## Sc3S4 [I4/mmm]
r2SCAN results
bulk modulus: 89 GPa